Simulation summary

| crystal | case | method | remark | binding energy of 2 H relative to free atoms (positive = bound), in charge state +1 before and after [eV] | Eb relative to 2 isolated H atoms (Eb > 0 if bound), EF at the conduction band minimum of GaN [eV] |
|---|---|---|---|---|---|
| complex of one nitrogen vacancy and 2 hydrogen atoms near the interface of SiO2 on the polar surfaces of GaN | depth 1.3 Å in the GaN, Ga-polar (0001) face against SiO2, interface 1 | DFT-r2SCAN | one site in one model; the defect moves or rebonds away from this site; includes a wider rearrangement of the stack; its depth differs with its charge; not checked against measurements | 5.56 | 5.30 |